Formula & Space group & Case & Theory & Remark & Result \\
\hline
CaF2 & P42/mnm & - & DFT-HSE06 & - & m$_{e}$* 0.60 m0 \\
Ba$_{2}$InO$_{3}$Br & No. 129 & - & DFT-PBEsol & - & formation energy -2.3 eV per atom \\
C$_{22}$H$_{10}$Cl$_{4}$N$_{2}$ & No. 2 & at p = 6 GPa & r2SCAN+D3(BJ) & doubtful & hole effective mass (harmonic mean over directions) 1.252 m0 \\
Co$_{7}$Pd & No. 44 & - & MACE-MPA-0 (machine-learned potential) & - & V/N 12 Å³/atom \\
C$_{18}$H$_{12}$N$_{4}$ & No. 2 & (001)-plane biaxial strain: +3% & BLYP+D3(BJ) & - & calculated smallest direct gap 1.719 eV \\
rhombohedral double perovskite Ba$_{2}$BiTaO$_{6}$ & - & at p = 2 GPa & evGW0@PBEsol & - & photon energy at which the absorption coefficient reaches 10 μm⁻¹ 4.247 eV; reflectivity at 589 nm 14.77 %; index of refraction n for 589 nm light 2.249; extinction coefficient κ (λ = 589 nm) 0.000; index of refraction n for 193 nm light 2.764; extinction coefficient κ (λ = 193 nm) 1.332 \\
Ba2HgSe2F2 & P-4m2 & - & SevenNet-0+D3(BJ) (machine-learned potential) & - & elastic constant C$_{44}$ 24.02 GPa; Poisson's ratio (Hill) 0.314; aggregate compressional wave velocity V$_{P}$ 3.289 km/s; polycrystalline transverse sound velocity 1.714 km/s; Debye temperature from elastic constants 195.4 K \\
Ba$_{2}$NiP$_{2}$ & No. 139 & at p = 3 GPa & PET-OMat-S (machine-learned potential) & - & V/N 29 Å³/atom \\
In$_{4}$BNSb$_{4}$ & No. 160 & - & DFT-r2SCAN & - & ρ$_{calc}$ 5.879 g/cm^3; mean nearest-neighbour (NN) spacing 2.483 angstrom; lattice parameter a 4.223 angstrom; cell length c 53.29 angstrom; d$_{avg}$ (Sb site to first-shell neighbours) 2.675 angstrom \\
Cd$_{3}$MgS$_{2}$Se$_{2}$ & No. 166 & - & MACE-MPA-0 (machine-learned potential) & without LO-TO splitting & highest optical phonon frequency at Γ 271 cm⁻¹ \\
La$_{6}$C$_{2}$InSb & No. 225 & - & mBEEF & - & V/N 28 Å³/atom \\
Li4NpO5 & I4/m & - & PBEsol+U & - & total magnetic moment per atom 0.1 μB/atom \\
FeNb$_{2}$TeS$_{5}$ & No. 8 & - & rVV10 & - & electronic density of states near the Fermi level (within about 0.2 eV) 0.359 states/eV per atom; largest single-site spin moment (m$_{max}$) 2.186 μB \\
Ir$_{3}$Fe$_{3}$Cu$_{2}$ & No. 65 & biaxially strained by -3.6% in the (001) plane, cell otherwise fixed & DFT-PBEsol & - & mean nearest-neighbour (NN) spacing 2.465 angstrom; shortest bond length from Cu to its first coordination sphere 2.494 angstrom; longest Cu–X distance (X = first-shell neighbor) 2.598 angstrom \\
MoRu$_{6}$ & No. 12 & (001)-plane biaxial strain: -2.4% & GFN1-xTB (tight binding) & - & total energy per atom referenced to zero strain 16.63 meV/atom; direction-averaged in-plane stress σ$_{ip}$ (positive for tension) -8.109 GPa \\
Co$_{4}$NiCu$_{5}$ & No. 8 & - & PET-OMat-S (machine-learned potential) & - & formation energy 0.1 eV per atom \\
ScGaAl$_{2}$N$_{4}$ & No. 12 & - & DFT-r2SCAN & - & lattice parameter a 9.914 angstrom; cell parameter along the b axis 2.984 angstrom; cell length c 5.141 angstrom; ρ$_{calc}$ 4.980 g/cm^3; mean nearest-neighbour (NN) spacing 2.046 angstrom; β (conventional cell) 99.84 degrees \\
Cs$_{3}$SO$_{4}$Cl & No. 215 & - & DFT-PBEsol & - & lowest optical phonon frequency at Γ (imaginary shown as negative) -26.37 cm⁻¹; average high-frequency dielectric constant 2.411; zero-frequency electronic refractive index (directional average) 1.553; extraordinary minus ordinary refractive index 0.000 \\
PbGeBr$_{4}$ & No. 10 & - & SCAN+rVV10 & - & V/N 32 Å³/atom \\
BaHfAsPO8 & Cm & +2.4% biaxial strain in the (100) plane, other dimensions held & DFT-PBEsol & - & calculated smallest direct gap 4.259 eV \\
V$_{6}$NiP & No. 200 & - & DFT-HSE06 & - & calculated energy gap 0.0 eV \\
WPt$_{2}$SSe$_{5}$ & No. 156 & - & rev-vdW-DF2 & - & calculated energy gap 0.0 eV \\
NbW2CN2 & Amm2 & -3% uniaxial strain along [100] & MACE-MPA-0 (machine-learned potential) & - & V/N 10 Å³/atom \\
Pd$_{3}$In$_{7}$ & No. 229 & uniaxial [001] strain of +2.4%, laterally clamped & DFT-r2SCAN & doubtful & electronic density of states near the Fermi level (within about 0.4 eV) 0.279 states/eV per atom \\
YHfGe & No. 129 & - & MACE-MPA-0 (machine-learned potential) & - & bulk modulus B$_{0}$ 81 GPa \\
CoBi$_{2}$O$_{6}$ & No. 162 & - & SevenNet-l3i5 (machine-learned potential) & - & bulk modulus B$_{0}$ 89 GPa \\
Mg$_{8}$S$_{5}$Se$_{2}$Te & No. 156 & - & DFT-r2SCAN & - & m$_{e}$* 0.26 m0 \\
Ca$_{3}$YNP$_{2}$ & No. 71 & under uniaxial strain of -1.5% in the [001] direction & DFT-r2SCAN & - & longest N–X distance (X = first-shell neighbor) 2.515 angstrom; mean transverse normal strain 0.259 % \\
BeMg$_{2}$Te$_{3}$ & No. 36 & - & DFT-HSE06 & - & calculated energy gap 3.5 eV \\
La4Rh4InPb & C2/m & - & optPBE-vdW & - & formation energy -0.7 eV per atom \\
ordered Hf$_{0.5}$Zr$_{0.5}$C & No. 123 & - & DFT-r2SCAN & - & V/N 13 Å³/atom \\
Al$_{7}$N$_{2}$P$_{5}$ & No. 119 & - & DFT-r2SCAN & - & median energy of optical transitions 5.680 eV \\